Relaxed structures from a DFT study of these cases:
- an O vacancy with added F near the interface of SiO2 on the polar faces of Al0.25Ga0.75N
- an O vacancy near the interface of SiO2 on the polar faces of Al0.25Ga0.75N

They can include metastable forms and reference structures, such as a clean host or a free molecule. Learned potentials proposed many of the starting structures, and made any amorphous part.

A periodic cell (Al20FGa59H6N75O73Si33, charge +1), relaxed in r2SCAN:
267
Lattice="11.4786 0 0 -0.4415 11.4701 0 0.8757 -0.6175 24.9292" pbc="T T T"
N 8.472 7.21 0.479
N 2.288 8.808 0.463
N 9.418 4.174 0.686
N 3.313 5.709 0.718
N 0.163 6.434 0.709
N 5.404 7.946 0.703
N 4.596 11.061 0.732
N 4.115 2.656 0.847
N 1.036 3.378 0.838
N 6.251 4.924 0.755
N 7.765 10.341 0.843
N 1.876 0.373 0.871
N 10.384 1.126 0.902
N 7.229 1.928 0.869
N 10.713 9.55 0.854
Ga 10.278 7.7 1.225
Ga 6.78 0.103 1.332
Ga 3.711 0.832 1.338
Ga 11.169 4.689 1.348
Ga 8.045 5.428 1.253
Ga 1.923 7.014 1.276
Ga 7.2 8.535 1.31
Ga 4.073 9.294 1.253
Al 1.026 10.035 1.274
Al 0.607 1.631 1.432
Ga 9.026 2.397 1.381
Ga 5.882 3.173 1.447
Ga 2.799 3.954 1.388
Al 5.021 6.193 1.386
Al 9.467 10.856 1.423
N 8.036 5.453 3.245
N 10.269 7.715 3.214
N 1.09 9.973 3.206
N 6.77 0.097 3.313
N 3.708 0.867 3.311
N 0.622 1.639 3.309
N 8.976 2.407 3.338
N 2.813 3.991 3.333
N 11.175 4.686 3.293
N 5.005 6.224 3.286
N 1.97 7.006 3.264
N 7.153 8.49 3.265
N 4.095 9.221 3.257
N 9.437 10.799 3.305
N 5.893 3.211 3.376
Ga 1.936 0.32 3.878
Ga 10.322 1.125 3.921
Ga 7.204 1.887 3.944
Ga 4.118 2.658 3.946
Ga 1.039 3.427 3.934
Ga 9.393 4.21 3.917
Al 6.315 4.975 3.908
Al 3.261 5.742 3.902
Ga 0.161 6.481 3.874
Ga 8.51 7.226 3.893
Al 5.419 7.991 3.879
Al 2.371 8.755 3.893
Ga 10.773 9.499 3.856
Ga 7.657 10.279 3.912
Ga 4.563 11.025 3.913
N 1.929 0.34 5.831
N 6.322 4.972 5.813
N 3.228 5.755 5.812
N 5.411 8.027 5.793
N 2.395 8.739 5.825
N 10.765 9.515 5.814
N 10.314 1.115 5.864
N 7.186 1.845 5.895
N 4.112 2.654 5.89
N 0.995 3.444 5.874
N 9.439 4.215 5.873
N 0.181 6.454 5.856
N 8.518 7.249 5.854
N 7.618 10.313 5.879
N 4.592 11.012 5.89
Al 11.183 4.698 6.447
Al 1.924 6.982 6.424
Ga 9.427 10.783 6.447
Al 6.758 0.092 6.479
Ga 3.694 0.843 6.477
Ga 0.613 1.625 6.472
Ga 8.976 2.4 6.45
Ga 5.894 3.19 6.489
Ga 2.779 3.961 6.457
Ga 8.074 5.464 6.512
Ga 5.007 6.246 6.502
Ga 10.299 7.745 6.458
Ga 7.17 8.508 6.5
Al 4.135 9.258 6.456
Ga 1.048 10.031 6.459
N 11.181 4.671 8.34
N 1.927 6.962 8.332
N 6.758 0.11 8.384
N 3.668 0.889 8.439
N 0.644 1.58 8.421
N 8.971 2.386 8.378
N 5.862 3.228 8.449
N 2.807 3.921 8.398
N 10.273 7.777 8.416
N 4.175 9.235 8.376
N 1.06 10.097 8.43
N 9.434 10.77 8.392
N 8.031 5.447 8.473
N 5.057 6.247 8.505
N 7.13 8.485 8.474
Al 4.114 2.676 8.947
Ga 0.119 6.466 8.938
Ga 2.377 8.764 8.925
Ga 10.307 1.104 8.978
Ga 7.203 1.909 9.032
Ga 1.031 3.391 9.036
Ga 9.413 4.168 9.015
Ga 3.272 5.686 9.039
Ga 7.655 10.287 9.013
Ga 4.556 11.046 9.035
Al 1.955 0.371 9.055
Al 6.314 4.952 9.14
Ga 8.512 7.242 9.104
Ga 10.778 9.542 9.084
Al 5.415 8.009 9.161
N 4.079 2.735 10.79
N 10.293 1.122 10.884
N 9.433 4.105 10.931
N 0.143 6.501 10.869
N 2.356 8.692 10.862
N 7.69 10.294 10.934
N 1.988 0.395 11.007
N 7.25 1.918 10.985
N 0.986 3.312 10.986
N 3.197 5.724 11.031
N 4.528 11.026 11.029
N 6.311 4.933 11.107
N 8.527 7.25 11.055
N 10.824 9.588 11.099
Al 1.871 6.961 11.197
N 5.338 8.079 11.161
Ga 6.785 0.116 11.542
Ga 3.801 1.006 11.526
Ga 11.197 4.678 11.518
Al 0.546 1.539 11.57
Al 9.014 2.369 11.573
Ga 5.815 3.083 11.596
Ga 1.184 10.06 11.605
Ga 9.423 10.839 11.569
Ga 2.744 3.897 11.658
Ga 8.148 5.409 11.665
Ga 10.322 7.745 11.729
Ga 7.205 8.548 11.706
Al 3.937 9.339 11.672
Ga 4.967 6.217 11.826
O 5.063 1.971 13.039
O 2.649 9.754 13.114
O 11.706 0.938 13.181
H 2.763 3.783 13.185
O 6.952 -0.051 13.311
O 9.318 2.138 13.262
O 11.405 5.148 13.253
H 10.491 7.863 13.261
O 8.717 5.23 13.37
O 7.521 8.924 13.472
O 4.98 6.008 13.649
O 9.082 11.04 13.764
Si 10.299 1.083 13.979
Si 7.492 10.416 14.075
Si 10.108 5.231 14.193
O 3.276 7.69 14.594
Si 5.211 2.272 14.653
Si 3.008 9.274 14.684
O 6.403 3.401 14.755
O 4.406 10.039 14.87
Si 4.14 6.359 14.987
O 10.105 6.563 15.149
O 3.744 2.739 15.151
O 10.19 4.008 15.231
O 3.002 5.237 15.308
O 10.643 1.466 15.507
O 5.597 1.012 15.576
O 6.897 10.473 15.592
O 1.177 3.236 15.719
O 1.929 9.546 15.849
Si 2.71 3.746 15.878
O 7.766 5.6 15.857
Si 5.341 10.908 15.867
Si 11.09 2.955 16.036
Si 7.134 4.083 16.049
O 5.046 6.614 16.348
Si 8.954 6.678 16.275
O 8.661 8.278 16.498
O 10.967 9.627 16.636
O 8.153 3.032 16.73
O 5.926 4.289 17.112
Si 1.005 9.391 17.192
Si 9.514 9.392 17.335
O 4.772 10.548 17.334
O 3.003 3.738 17.449
O 10.634 3.073 17.592
O 8.678 10.76 17.585
Si 5.598 5.775 17.667
O 9.48 6.184 17.724
O 1.126 7.934 17.941
Si 9.072 2.976 18.079
O 1.446 10.554 18.257
O 6.939 6.29 18.475
O 4.413 5.619 18.744
O 8.883 1.583 18.845
Si 3.162 4.583 18.801
O 9.902 8.919 18.84
Si 5.351 -0.454 18.882
Si 8.482 0.033 18.904
Si 8.45 5.792 18.919
O 6.906 -0.126 19.021
O 1.854 5.519 19.007
O 4.527 0.925 19.133
O 8.597 4.181 19.065
Si 1.42 7.051 19.301
Si 1.671 -0.361 19.785
O 3.439 3.428 19.895
O 4.423 9.794 19.857
O 2.155 1.161 20.046
O 2.664 7.779 20.036
Si 3.635 1.843 20.154
Si 9.95 9.867 20.17
O 8.624 10.772 20.232
O 11.153 10.942 20.154
O 8.932 6.522 20.274
O 11.605 6.901 20.285
Si 3.238 9.11 20.744
F 6.806 2.314 20.78
O 2.051 10.199 20.834
Si 10.208 7.157 21.055
O 10.074 8.753 21.314
O 4.43 1.788 21.582
O 6.241 -0.03 21.903
Si 6.015 1.575 21.938
O 3.609 8.724 22.283
O 10.1 6.522 22.575
O 5.406 4.217 23.203
O 11.529 4.259 23.247
O 1.611 7.207 23.182
O 6.652 2.089 23.342
O 6.004 8.779 23.294
O 10.249 1.937 23.397
O 8.865 4.225 23.395
O 2.799 4.623 23.363
O 7.358 6.323 23.386
O 1.682 0.79 23.491
O 4.671 6.617 23.526
O 8.65 8.386 23.54
O 10.177 10.453 23.547
Si 2.669 8.327 23.567
Ga 5.662 10.552 23.56
O 7.977 -0.529 23.72
O 4.337 -0.102 23.663
Ga 7.104 3.897 23.736
Ga 1.241 5.514 23.686
Si 8.933 6.801 23.665
Ga 11.366 0.6 23.837
Si 10.252 3.487 23.796
Si 4.234 5.071 23.846
O 1.789 9.703 23.76
Si 6.108 7.323 23.852
Si 2.786 -0.255 24.015
Si 8.735 9.919 23.992
H 1.945 2.752 24.741
H 8.067 1.275 24.773
H 5.074 2.034 24.754
H 11.561 9.021 24.761

A periodic cell (Al20FGa59H6N75O73Si33, charge +1), relaxed in r2SCAN:
267
Lattice="11.4786 0 0 -0.4415 11.4701 0 0.8757 -0.6175 24.9292" pbc="T T T"
N 8.491 7.171 0.486
N 2.288 8.83 0.468
N 4.62 11.055 0.603
N 9.399 4.151 0.697
N 3.287 5.708 0.742
N 0.154 6.436 0.726
N 5.414 7.925 0.698
N 6.236 4.889 0.757
N 1.877 0.411 0.886
N 10.371 1.127 0.943
N 7.221 1.897 0.879
N 1.03 3.388 0.866
N 10.749 9.558 0.862
N 7.778 10.323 0.852
N 4.129 2.69 0.966
Ga 10.287 7.706 1.239
Ga 4.088 9.291 1.229
Ga 3.741 0.841 1.323
Ga 8.029 5.405 1.257
Ga 1.913 7.023 1.285
Ga 7.216 8.51 1.307
Al 1.045 10.062 1.3
Ga 6.789 0.078 1.363
Ga 9.012 2.386 1.413
Ga 2.781 3.967 1.445
Ga 11.149 4.692 1.353
Al 5.015 6.168 1.389
Al 9.48 10.849 1.445
Al 0.589 1.651 1.472
Ga 5.908 3.165 1.508
N 10.275 7.719 3.225
N 4.107 9.223 3.235
N 1.102 9.981 3.218
N 6.776 0.084 3.316
N 3.728 0.851 3.299
N 0.627 1.641 3.338
N 11.172 4.687 3.303
N 8.037 5.447 3.253
N 5.007 6.215 3.292
N 1.973 7.011 3.275
N 7.161 8.481 3.264
N 9.445 10.792 3.323
N 8.976 2.402 3.363
N 5.911 3.202 3.423
N 2.809 3.993 3.379
Ga 1.952 0.325 3.89
Ga 10.326 1.119 3.94
Ga 9.393 4.207 3.932
Al 6.321 4.974 3.928
Al 3.264 5.747 3.92
Ga 0.165 6.481 3.884
Ga 8.517 7.221 3.899
Al 5.426 7.986 3.874
Al 2.384 8.759 3.896
Ga 10.784 9.498 3.872
Ga 7.664 10.268 3.923
Ga 4.574 11.016 3.928
Ga 7.212 1.87 3.975
Ga 4.124 2.649 3.955
Ga 1.033 3.432 3.96
N 1.943 0.339 5.839
N 6.33 4.973 5.828
N 3.238 5.758 5.827
N 5.42 8.027 5.791
N 2.409 8.741 5.827
N 10.783 9.514 5.827
N 10.325 1.111 5.879
N 7.198 1.837 5.915
N 4.12 2.648 5.898
N 1.001 3.443 5.896
N 9.449 4.213 5.886
N 0.192 6.454 5.865
N 8.531 7.246 5.86
N 7.631 10.307 5.886
N 4.604 11.007 5.899
Al 1.935 6.986 6.433
Al 6.771 0.085 6.491
Ga 3.706 0.84 6.489
Ga 0.624 1.621 6.484
Ga 8.986 2.396 6.464
Ga 5.904 3.185 6.493
Ga 2.79 3.96 6.463
Al 11.191 4.7 6.461
Ga 8.085 5.462 6.519
Ga 5.016 6.248 6.51
Ga 10.312 7.744 6.466
Ga 7.18 8.505 6.503
Al 4.146 9.255 6.465
Ga 1.064 10.031 6.472
Ga 9.439 10.778 6.458
N 1.94 6.967 8.341
N 6.773 0.105 8.391
N 3.683 0.887 8.446
N 0.66 1.577 8.431
N 8.989 2.382 8.388
N 2.82 3.922 8.404
N 11.195 4.675 8.353
N 10.291 7.778 8.423
N 4.187 9.231 8.383
N 1.079 10.097 8.445
N 9.453 10.768 8.4
N 5.876 3.224 8.451
N 8.046 5.444 8.476
N 5.069 6.246 8.511
N 7.144 8.481 8.475
Al 4.128 2.674 8.95
Ga 2.393 8.763 8.948
Ga 10.324 1.1 8.991
Ga 7.218 1.906 9.033
Ga 1.045 3.388 9.038
Ga 9.428 4.165 9.02
Ga 3.283 5.688 9.044
Ga 0.138 6.47 8.95
Ga 7.674 10.283 9.013
Ga 4.571 11.044 9.041
Al 1.973 0.373 9.07
Al 6.328 4.947 9.135
Ga 8.529 7.24 9.101
Ga 10.795 9.543 9.098
Al 5.43 8.008 9.165
N 4.092 2.735 10.79
N 10.312 1.118 10.895
N 9.453 4.099 10.934
N 0.163 6.506 10.882
N 2.376 8.694 10.892
N 7.712 10.29 10.928
N 2.009 0.404 11.022
N 7.265 1.915 10.985
N 0.997 3.313 10.987
N 3.21 5.723 11.035
N 8.55 7.244 11.047
N 4.548 11.029 11.023
N 6.33 4.927 11.095
N 10.846 9.591 11.113
Al 1.89 6.963 11.231
N 5.356 8.077 11.16
Ga 6.803 0.111 11.533
Ga 11.213 4.679 11.518
Ga 3.827 1.008 11.552
Al 0.561 1.542 11.585
Al 9.027 2.364 11.577
Ga 5.83 3.082 11.594
Ga 2.76 3.895 11.648
Ga 1.208 10.072 11.617
Ga 9.438 10.837 11.591
Ga 8.159 5.409 11.652
Ga 10.336 7.748 11.737
Ga 7.224 8.541 11.689
Al 3.964 9.35 11.689
Ga 4.989 6.213 11.812
O 5.068 1.95 13.023
O 2.733 9.821 13.129
O 11.719 0.957 13.2
H 2.752 3.759 13.175
O 6.963 -0.09 13.296
O 9.316 2.129 13.265
O 11.417 5.152 13.252
H 10.494 7.862 13.271
O 8.726 5.221 13.353
O 7.574 8.895 13.445
O 5.016 5.949 13.623
O 9.105 11.03 13.733
Si 10.302 1.082 13.986
Si 7.517 10.383 14.054
Si 10.114 5.223 14.184
O 3.285 7.664 14.441
Si 5.204 2.227 14.649
Si 3.071 9.25 14.675
O 6.419 3.331 14.766
Si 4.124 6.339 14.915
O 4.482 9.926 14.976
O 3.744 2.743 15.123
O 10.096 6.548 15.143
O 10.182 3.994 15.205
O 2.961 5.234 15.202
O 5.501 0.924 15.522
O 10.619 1.459 15.521
O 1.158 3.212 15.642
O 6.945 10.418 15.561
Si 2.679 3.752 15.8
O 7.709 5.629 15.796
O 1.971 9.455 15.835
Si 5.417 10.874 15.929
Si 11.081 2.952 16.027
Si 7.115 4.097 16.035
Si 8.911 6.68 16.236
O 4.982 6.618 16.297
O 8.649 8.282 16.434
O 11.001 9.554 16.579
O 8.198 3.159 16.756
O 5.877 4.302 17.067
Si 1.024 9.306 17.158
Si 9.531 9.382 17.264
F 7.321 0.766 17.405
O 2.928 3.802 17.37
O 4.908 10.475 17.408
O 8.769 10.775 17.487
O 10.658 3.123 17.587
Si 5.535 5.787 17.619
O 9.41 6.187 17.694
O 1.119 7.852 17.913
Si 9.097 3.038 18.109
O 1.465 10.457 18.235
O 6.871 6.296 18.432
Si 8.33 0.169 18.62
Si 3.11 4.587 18.748
O 4.339 5.647 18.688
O 9.881 8.891 18.776
O 8.94 1.663 18.919
Si 8.381 5.82 18.897
Si 4.957 10.895 18.971
O 8.587 4.225 19.108
O 1.789 5.472 19.061
O 4.574 0.821 19.162
Si 1.347 7.011 19.308
O 6.942 -0.348 19.391
Si 1.691 -0.417 19.742
O 3.454 3.382 19.759
O 4.402 9.631 19.832
O 2.146 1.126 19.911
O 8.681 10.926 20.015
Si 3.624 1.808 20.057
O 2.552 7.741 20.096
Si 9.897 9.883 20.071
O 11.185 10.853 20.144
O 8.819 6.579 20.247
O 11.499 6.922 20.253
Si 3.217 9.046 20.763
O 2.107 10.224 20.836
Si 10.104 7.19 21.02
O 9.915 8.79 21.259
O 4.317 1.873 21.515
O 5.781 -0.27 22.099
O 3.621 8.645 22.29
O 10.058 6.495 22.519
Si 5.235 1.153 22.6
O 6.128 8.626 23.169
O 5.33 4.142 23.264
O 11.459 4.296 23.288
O 1.519 7.316 23.277
O 6.443 1.929 23.364
O 10.199 1.911 23.4
O 8.778 4.103 23.391
O 2.741 4.691 23.364
O 7.387 6.24 23.406
O 1.552 0.885 23.516
O 4.683 6.578 23.547
Ga 6.015 10.359 23.547
O 8.198 -0.564 23.569
O 8.708 8.329 23.585
Si 2.67 8.375 23.588
O 10.34 10.341 23.635
O 4.136 0.63 23.749
Ga 7.021 3.724 23.733
Ga 1.181 5.57 23.693
Si 8.945 6.743 23.669
O 1.979 9.86 23.703
Si 10.206 3.458 23.804
Si 6.141 7.225 23.848
Ga 11.284 0.586 23.883
Si 4.192 5.056 23.87
Si 8.862 9.856 24.004
Si 2.711 -0.06 24.054
H 8.065 1.249 24.782
H 1.936 2.759 24.77
H 11.573 9.034 24.77
H 5.088 2.119 24.881

A periodic cell (Al20FGa59H6N75O73Si33, charge +2, net moment 1 μB), relaxed in r2SCAN:
267
Lattice="11.4786 0 0 -0.4415 11.4701 0 0.8757 -0.6175 24.9292" pbc="T T T"
N 2.309 8.834 0.424
N 8.534 7.194 0.494
N 4.623 11.084 0.57
N 9.435 4.172 0.702
N 0.195 6.434 0.717
N 5.434 7.95 0.693
N 1.895 0.411 0.811
N 7.241 1.931 0.841
N 6.298 4.974 0.799
N 3.332 5.707 0.751
N 10.772 9.575 0.839
N 7.787 10.343 0.832
N 10.377 1.131 0.92
N 4.156 2.697 0.894
N 1.057 3.388 0.852
Ga 10.338 7.72 1.24
Ga 4.099 9.32 1.22
Ga 6.801 0.111 1.345
Ga 3.746 0.86 1.308
Ga 8.103 5.439 1.321
Ga 1.943 7.031 1.283
Ga 7.244 8.536 1.318
Al 1.07 10.068 1.286
Al 0.604 1.649 1.443
Ga 9.033 2.402 1.416
Ga 2.807 3.959 1.446
Ga 11.191 4.697 1.369
Al 5.034 6.213 1.434
Al 9.493 10.859 1.439
Ga 5.927 3.2 1.457
N 10.302 7.731 3.218
N 4.126 9.241 3.218
N 1.124 9.995 3.197
N 6.79 0.107 3.293
N 3.74 0.87 3.272
N 0.645 1.647 3.311
N 11.197 4.695 3.307
N 8.069 5.465 3.28
N 5.027 6.237 3.311
N 1.998 7.023 3.265
N 7.182 8.496 3.263
N 9.461 10.803 3.312
N 8.995 2.418 3.356
N 5.928 3.226 3.379
N 2.832 4.001 3.369
Ga 1.967 0.339 3.885
Ga 10.344 1.131 3.937
Ga 4.151 2.664 3.949
Al 6.343 4.986 3.936
Al 3.28 5.756 3.928
Ga 0.188 6.491 3.891
Ga 8.545 7.245 3.916
Al 5.446 8.009 3.886
Al 2.403 8.772 3.892
Ga 10.803 9.514 3.872
Ga 7.678 10.292 3.923
Ga 4.59 11.038 3.919
Ga 7.225 1.893 3.965
Ga 1.054 3.433 3.96
Ga 9.422 4.215 3.952
N 1.958 0.352 5.829
N 6.346 4.98 5.831
N 3.252 5.764 5.828
N 5.437 8.04 5.794
N 2.425 8.75 5.819
N 10.797 9.524 5.822
N 10.338 1.124 5.875
N 7.21 1.853 5.905
N 4.139 2.659 5.887
N 1.016 3.451 5.893
N 9.464 4.223 5.897
N 0.207 6.462 5.866
N 8.547 7.26 5.868
N 7.642 10.322 5.882
N 4.618 11.021 5.886
Al 1.949 6.994 6.437
Al 6.784 0.101 6.49
Ga 3.719 0.853 6.487
Ga 0.637 1.63 6.488
Ga 8.997 2.406 6.473
Ga 5.917 3.195 6.505
Ga 2.805 3.965 6.469
Al 11.207 4.708 6.471
Ga 8.098 5.474 6.53
Ga 5.031 6.257 6.515
Ga 10.33 7.755 6.477
Ga 7.196 8.52 6.511
Al 4.161 9.268 6.463
Ga 1.079 10.043 6.468
Ga 9.452 10.791 6.458
N 1.95 6.968 8.341
N 6.784 0.117 8.39
N 3.693 0.896 8.441
N 0.67 1.584 8.434
N 8.995 2.391 8.403
N 2.832 3.924 8.408
N 11.204 4.679 8.364
N 10.303 7.779 8.431
N 4.202 9.239 8.379
N 1.09 10.105 8.437
N 9.463 10.776 8.398
N 5.884 3.231 8.463
N 8.053 5.45 8.491
N 5.081 6.25 8.514
N 7.158 8.486 8.481
Ga 2.403 8.768 8.932
Ga 10.334 1.108 8.997
Ga 7.221 1.914 9.048
Al 4.136 2.678 8.967
Ga 1.056 3.395 9.049
Ga 9.435 4.177 9.03
Ga 3.294 5.691 9.049
Ga 0.149 6.473 8.969
Ga 7.683 10.291 9.012
Ga 4.579 11.054 9.038
Al 1.984 0.379 9.068
Ga 8.542 7.247 9.118
Ga 10.805 9.549 9.094
Al 6.332 4.952 9.153
Al 5.442 8.011 9.165
N 4.098 2.731 10.807
N 10.318 1.124 10.904
N 0.179 6.495 10.904
N 2.385 8.694 10.868
N 7.72 10.289 10.929
N 2.014 0.404 11.02
N 7.262 1.919 11.01
N 1.006 3.317 10.997
N 9.463 4.102 10.958
N 3.221 5.723 11.039
N 4.554 11.032 11.015
N 6.326 4.925 11.13
N 8.563 7.237 11.07
N 10.852 9.587 11.099
Al 1.905 6.966 11.223
N 5.365 8.073 11.166
Ga 6.805 0.104 11.53
Ga 11.23 4.681 11.546
Ga 3.826 1.002 11.579
Al 0.573 1.547 11.589
Al 9.026 2.363 11.596
Ga 5.817 3.069 11.626
Ga 1.21 10.066 11.587
Ga 9.451 10.833 11.576
Ga 2.77 3.898 11.673
Ga 8.149 5.422 11.675
Ga 7.231 8.544 11.696
Al 3.973 9.351 11.661
Ga 4.976 6.218 11.844
Ga 10.358 7.753 11.769
O 4.973 1.886 13.067
O 2.746 9.8 13.092
O 11.746 0.987 13.214
H 2.77 3.79 13.201
O 6.972 -0.078 13.297
O 9.333 2.145 13.282
O 11.366 5.083 13.303
H 10.543 7.852 13.288
O 8.694 5.112 13.383
O 7.578 8.904 13.456
O 4.931 5.988 13.668
O 9.127 11.037 13.704
Si 10.323 1.086 13.981
Si 7.548 10.403 14.034
Si 10.083 5.167 14.252
O 3.131 7.623 14.508
Si 3.046 9.232 14.632
Si 5.104 2.167 14.696
O 6.246 3.356 14.75
O 4.511 9.841 14.894
Si 4.024 6.324 14.967
O 3.644 2.622 15.235
O 10.012 6.528 15.15
O 10.153 3.986 15.328
O 2.939 5.149 15.301
O 10.594 1.416 15.532
O 5.517 0.875 15.578
O 6.995 10.473 15.559
O 7.622 5.656 15.782
O 1.966 9.594 15.763
Si 5.42 10.787 15.848
O 1.092 3.177 15.872
Si 2.637 3.679 15.934
Si 6.963 4.143 15.996
Si 10.994 2.886 16.133
Si 8.847 6.689 16.253
O 4.863 6.676 16.353
O 8.671 8.308 16.487
O 10.986 9.702 16.509
O 8 3.111 16.663
O 5.758 4.368 17.053
Si 1.015 9.474 17.077
Si 9.562 9.445 17.255
O 5.033 10.299 17.341
O 2.941 3.767 17.511
O 8.797 10.858 17.486
O 10.415 2.923 17.663
Si 5.416 5.826 17.662
O 9.302 6.149 17.712
O 1.048 8.043 17.856
Si 8.819 2.948 18.053
O 1.521 10.603 18.138
O 6.769 6.314 18.462
O 4.397 2.203 18.619
O 8.373 1.559 18.744
O 1.6 5.65 18.736
Si 2.92 4.742 18.788
O 4.24 5.687 18.763
O 9.96 9.005 18.77
Si 8.593 -0.024 18.864
Si 8.263 5.773 18.901
Si 5.281 10.342 18.927
O 8.376 4.156 19.057
Si 1.212 7.138 19.198
O 6.822 10.603 19.204
F 4.944 0.148 19.442
Si 1.934 -0.427 19.706
O 4.696 9.073 19.748
O 2.194 1.159 19.852
Si 3.421 2.217 19.96
O 9.55 -0.345 20.129
O 2.882 3.743 20.062
O 2.421 7.739 20.081
Si 10.126 9.882 20.138
O 11.396 6.956 20.16
O 8.749 6.491 20.265
O 11.571 10.55 20.327
O 2.593 10.304 20.632
Si 3.368 8.888 20.685
Si 10.034 7.166 20.989
O 9.833 8.755 21.25
O 4.311 1.941 21.282
O 5.835 -0.26 22.029
O 3.653 8.518 22.247
Si 5.095 1.114 22.377
O 10.079 6.503 22.505
O 6.339 1.941 23.103
O 6.1 8.633 23.161
O 11.547 4.256 23.281
O 1.536 7.279 23.261
O 10.17 1.93 23.413
O 5.42 3.984 23.368
O 8.898 4.204 23.363
O 2.817 4.623 23.373
O 7.418 6.215 23.428
O 8.183 -0.564 23.543
O 1.504 0.868 23.471
O 4.801 6.455 23.493
Si 2.672 8.36 23.541
Ga 5.996 10.382 23.535
O 4.059 0.66 23.571
O 8.663 8.314 23.587
O 2.002 9.853 23.584
O 10.319 10.332 23.587
Ga 1.258 5.533 23.694
Si 9.014 6.75 23.688
Si 10.272 3.472 23.819
Ga 7.162 4.214 23.792
Ga 11.247 0.58 23.868
Si 4.256 4.98 23.9
Si 6.159 7.247 23.861
Si 2.679 -0.069 23.979
Si 8.848 9.855 23.985
H 8.133 1.287 24.746
H 11.587 9.045 24.747
H 5.08 2.128 24.808
H 1.959 2.775 24.756
